First-principles data

formula & space group & theory & result \\
\hline
MgCu2Sr2O2S2 & I4/mmm, tetragonal & MACE-MPA-0 (machine-learned potential) & isotropic shear modulus μ (Hill approximation) 46.73 GPa; Young's modulus E in the Hill approximation 116.4 GPa; stiffness matrix element C11 164.9 GPa; stiffness matrix element C12 60.99 GPa; stiffness matrix element C13 40.26 GPa; stiffness matrix element C33 101.0 GPa \\
InTl2CsCl6 & R3, rhombohedral & HSE06+BSE & Eb (lowest direct exciton) 1.254 eV; spectral position of the lowest-energy bright exciton 3.664 eV; real part of the complex refractive index at 589 nm with excitonic effects 1.983 \\